Si diffusion along the Σ17 (530)[001] symmetric tilt grain boundary in bcc W by r2SCAN meta-GGA (remark: this method missed its lab check; may depend on the cell's width) → activation energy in the easiest direction minus the bulk value -3.06 eV, Q<sub>gb</sub>,min − Q<sub>bulk</sub> + E<sub>seg</sub> -4.38 eV
an antiparallel bilayer of CdCl2 on HfSe2 in AbC BaC stacking, sites lettered from the bottom, anions in capitals, strained to a common lattice by rev-vdW-DF2 (remark: not checked against measurements) → calculated band gap 0.60 eV
In-Zn-O in the amorphous phase (In:Zn at. ratio 1:5), Zn atom (bonded to 5 O; 2.59 Å from the defect) at interstitial H (charge -1; as a hydroxyl; nearest metals Zn at 2.4 Å, Zn at 2.4 Å, Zn at 2.4 Å, Zn at 2.6 Å and Zn at 2.7 Å) by r2SCAN meta-GGA (remark: not checked against measurements; a learned potential made the glass; metals trap two of the electrons, and in HSE06 such forms are almost never as stable as charge +1; includes a lasting rearrangement of the glass; without the cell's charged background, about 0.2 eV higher per unit of positive charge; with the core hole its sign may differ) → initial-state Zn 1s core-level shift (CLS) from the mean Zn binding energy in the defect-free film -0.09 eV, ΔE<sub>B</sub>(Zn 1s, initial state) with respect to the same site in the defect-free cell -0.10 eV
4H-CSi, Ge replacing Si paired with B replacing C, minimum-energy configuration at every charge state by DD-r2SCAN (remark: not checked against measurements) → minimum principal component of the elastic dipole tensor, charge state -1, Fermi level at the valence band maximum (positive for expansion) 10.1 eV, intermediate principal double-force moment of the defect (elastic dipole, positive = expansive), charge -1, Fermi level at the top of the valence band 10.6 eV, largest principal value of the elastic dipole tensor in charge state -1 with the Fermi level at the VBM (positive for lattice expansion) 14.7 eV
(100) surface of LiF, ligand transfer F* + SiCl2(CH3)2 → Cl* + SiFCl(CH3)2, which hands Cl to a top Li atom (originally bonded to 5 F), periodic surface cell, 1.18 nm² in area by transition-state theory on r2SCAN+rVV10 (remark: this method missed its lab check on barriers; a lower path may exist; the products lie above the transition state) → log10 of the unimolecular rate constant in s⁻¹ at 150 °C, adsorbed state to transition state 1.9, log10 of the unimolecular rate constant in s⁻¹ at 250 °C, adsorbed state to transition state 4.0, log10 of the unimolecular rate constant in s⁻¹ at 350 °C, adsorbed state to transition state 5.3
the reaction SiH3Cl* → SiH3* + Cl* on Si-terminated TaSi2(10-12) precovered with 6.5 I per nm², 1.53 nm² cell by optB88-vdW//rev-vdW-DF2 (remark: the same calculation in rev-vdW-DF2 missed its lab check on clean surfaces' barriers; the surface itself rearranges; an adsorbed state may be short-lived; the barrier may be far too high, as the path may not begin at the reactant's lowest pose; the search may have missed a lower arrangement of the layer) → activation energy from the adsorbed reactant 1.91 eV
O interstitial near the amorphous SiO<sub>2</sub>/amorphous InGaZnO<sub>4</sub> interface, 4.7 Å into the amorphous InGaZnO4 from interface 1, bonded to 1 Ga + 1 In + 1 O at charge +2, bonded to 2 Ga + 2 In at charge -2, Fermi level at the VBM of amorphous InGaZnO4, against O2 molecules by HISS (remark: one site in one model; its depth differs with its charge; not checked against measurements) → ΔH<sub>f</sub> (q = +2) -1.75 eV, ΔH<sub>f</sub> (q = +1) -0.22 eV
gas-phase formation of WF<sub>3</sub>I<sub>3</sub> and HF from WF<sub>4</sub>I<sub>2</sub> and HI by protonolysis by PBE0-D3(BJ)//ωB97X-D3(BJ) (remark: the same calculation in ωB97M-V missed its lab check on activation energies) → ΔH‡ (298 K, singlet path, vs. separated reactants) 110.4 kJ mol⁻¹
reactant complex of the gas-phase ligand exchange TaCp(CO)4 + AlCl3 → TaCl(CO)4 + AlCpCl2, in the singlet electronic state by ωB97X-D3(BJ) → entropy with respect to the infinitely separated reactants (298 K, 1 bar) -177.9 J/(mol K), length of the additional O-Al bond between the two reactants 1.93 Å, O-Al Mayer bond order (extra bond between the reactants) 0.56, net charge of the first reactant fragment from Hirshfeld population analysis 0.30 e
diamond-cubic Ge, F interstitial paired with a lattice vacancy, at the experimental lattice constants, 0 charge state, spin-1/2, near-Cs symmetry by HSE06 hybrid DFT (remark: sensitive to the k-mesh) → sum of F atomic spin populations 0.04 electrons, sum of Ge atomic spin populations 0.96 electrons
GaN(10-10) surface passivated with one fluorine atom on every top-layer gallium and one hydrogen atom on every top-layer nitrogen, etch step *GaF + HF(g) → *GaF-F + H (on 1 N) (HF splitting its H-F bond), simulation box with 0.99 nm² in-plane area by r2SCAN+rVV10 (remark: the saddle covers only a later part of the step; charges from the smooth valence density) → Bader effective charge of the reacting N atom at the reaction's saddle point -1.65 e, Bader effective charge of the reacting Ga atom at the reaction's saddle point 1.81 e, Bader effective charge of the reacting F atom at the reaction's saddle point -0.73 e, Bader effective charge of the reacting H atom at the reaction's saddle point 0.62 e
amorphous Ga2O3, O atom (bonded to 3 Ga at 1.85 to 2.02 Å), defect-free, quenched sample 8 by r2SCAN meta-GGA (remark: such values missed their lab check; a learned potential made the glass) → ¹⁷O quadrupole coupling constant (C_Q) 6.48 MHz, electric field gradient asymmetry parameter 0.18
strontium and tin co-doped AlN, hexagonal BN-like polymorph with planarity enforced, 8.33% and 8.33% of cation sites respectively, no applied stress, one SQS realization with cell contents Al<sub>40</sub>Sr<sub>4</sub>Sn<sub>4</sub>N<sub>48</sub> by HSE06 on r2SCAN+rVV10 geometries (remark: this method missed its lab check) → calculated band gap (counting any defect levels) 2.89 eV
interstitial fluorine in amorphous indium gallium oxide (In:Ga = 1:2), site-averaged by HSE06 (relaxed in HSE06) + transition-state theory with r2SCAN prefactors (remark: a learned potential made the glass; not checked against measurements; a lower hop is often missed; one hop doesn't show how mobile it is) → log10 ν for the lowest-barrier F move to another site, ν in s⁻¹, q = -1, at 100 °C -1.6, log10 ν for the lowest-barrier F move to another site, ν in s⁻¹, q = -1, at 250 °C 2.6, log10 ν for the lowest-barrier F move to another site, ν in s⁻¹, q = -1, at 400 °C 4.9
reaction SiH<sub>3</sub>CH<sub>3</sub>* → SiH<sub>2</sub>CH<sub>3</sub>* + H* on Ni-terminated δ-Ni<sub>2</sub>Si(100) (axes b < a < c) precovered with 5.7 CO per nm², slab area 1.05 × 10⁻¹⁴ cm² per cell by harmonic transition-state theory on optB88-vdW//rev-vdW-DF2 (remark: the same calculation in rev-vdW-DF2 missed its lab check on clean surfaces' barriers; the layer rearranges into a higher form than its reference, and a lower one may exist; no saddle was found on the path) → log10(k<sub>f</sub>/s⁻¹) at 200 °C 12.4, log10(k<sub>f</sub>/s⁻¹) at 300 °C 12.6, log10(k<sub>f</sub>/s⁻¹) at 400 °C 12.8, log10 k<sub>b</sub> (s⁻¹ per site, unit coverages) at 300 °C 13.1, log10 γ (reaction probability per gas-phase collision with the surface, no blocking by the layer, 300 °C) 0.0
the reaction Si3H8* + F* → SiH3SiH2SiH2* + HF* on Si-terminated IrSi(011) (axes b < a < c) precovered with 5.1 F per nm², 1.57 nm² cell by harmonic transition-state theory on RPBE//rev-vdW-DF2 (remark: an adsorbed state may be short-lived; it may split as it lands; the surface itself rearranges; the layer rearranges into a higher form than its reference, and a lower one may exist; the barrier may be too high, as the path starts above the reactants' lowest state; only an estimate, as no saddle converged; further bonds break past the saddle) → base-10 logarithm of the per-site forward rate constant in s⁻¹ at 200 °C and unit coverages -3.0, base-10 logarithm of the per-site forward rate constant in s⁻¹ at 300 °C and unit coverages -0.4, base-10 logarithm of the per-site forward rate constant in s⁻¹ at 400 °C and unit coverages 1.4
silver (111) surface, bare before adsorption, with 13.9 × 10¹⁴ O atoms/cm² adsorbed, reaction H2O(g) → O(surface) + H2(g), periodic surface cell, 0.86 nm² in area by r2SCAN+rVV10 (remark: this method missed its lab check; a rebuilt layer, which a real surface needn't reach) → integral reaction energy at this coverage, averaged from zero coverage 1.94 eV
substitutional Zr at the Si site 2.1 Å below the Sc-terminated ScSi(010) surface, b > a > c, Zr off-site after relaxation by rev-vdW-DF2 (remark: this method missed its lab check on pure metals; a host atom moved far off its site) → substitutional energy of Zr at the Si site (μ_Zr and μ_Si from the pure solids) 3.02 eV
(100) surface of β-ZrF<sub>4</sub> with one ZrF<sub>4</sub> unit added, reaction Zr* + 4 F* + 2 CF3COOH(g) → ZrF2(CF3COO)2(g) + 2 HF(g) at the added Zr atom (originally bonded to 6 F), periodic surface cell, 1.54 nm² in area by HSE06-D3(BJ)//r2SCAN+rVV10 (remark: r2SCAN+rVV10 missed its lab check on which materials etch) → overall reaction energy per removed atom 2.12 eV
O vacancy close to the Si(001)/SiO<sub>2</sub> interface, 5.9 Å into the amorphous SiO2 from interface 1, total charge +1, reaction: Si-H-Si → Si-Si + H on a nearby anion by r2SCAN meta-GGA (remark: one path at one site in one model; not checked against measurements) → forward activation energy 2.22 eV, energy of the transition state relative to the final state 1.69 eV, reaction energy ΔE<sub>r</sub> (E<sub>FS</sub> − E<sub>IS</sub>) 0.53 eV
Ta2Si in I4/mcm, free-standing 0.39 nm thick (101) film, 6 atomic layers, both faces Ta-terminated and cut 0.34 Å above the next Si layer, 300 K, current along [010] by PBEsol + non-self-consistent spin-orbit coupling on rescaled r2SCAN geometries (remark: not checked against measurements) → ballistic electrical conductance per unit width with a rigid -0.2 eV shift of the Fermi level 4.09 G₀/nm, ballistic electrical conductance per unit width with a rigid -0.1 eV shift of the Fermi level 3.74 G₀/nm, ballistic electrical conductance per unit width with a rigid +0.1 eV shift of the Fermi level 3.32 G₀/nm, ballistic electrical conductance per unit width with a rigid +0.2 eV shift of the Fermi level 2.80 G₀/nm
reaction CHCHCHCHCHCHO* + O* → CHCHCCHCHCHO* + OH* on the Rh(100) surface by harmonic transition-state theory on optB88-vdW//rev-vdW-DF2 (remark: the same calculation in rev-vdW-DF2 missed its lab check on barriers) → base-10 logarithm of the per-site forward rate constant in s⁻¹ at 200 °C and unit coverages -2.9, base-10 logarithm of the per-site forward rate constant in s⁻¹ at 300 °C and unit coverages -0.1, base-10 logarithm of the per-site forward rate constant in s⁻¹ at 400 °C and unit coverages 1.8, log10 k<sub>b</sub> (s⁻¹ per site, unit coverages) at 300 °C -1.0
surface reaction (CH₃)₂NNH₂* → N(CH₃)₂* + NH₂* on Ru(0001) precovered with 1.3 PhEt/nm², 1.59 nm² cell, PhEt: ethylbenzene by RPBE//rev-vdW-DF2 (remark: any barrier to entering the layer is left out) → E<sub>a</sub>,app (from the gas-phase reactant) 0.46 eV
a-SrTiO<sub>3</sub>, reaction Sr-O + H2 → Sr-H + H-O of one molecule with one Sr-O bond, one Sr–O bond (2.55 Å, chosen for a low saddle-point energy), Sr under attack 8-fold coordinated by O, leaving O shared by 2 Ti and 2 Sr at 99°, 118° and 155° to the bond by r2SCAN on r2SCAN+rVV10 geometries (remark: not checked against measurements; a learned potential made the glass; other bonds change too; the search is unsure in glasses with a metal) → E(pre-reaction complex) − E(empty glass) − E(free molecule) 0.41 eV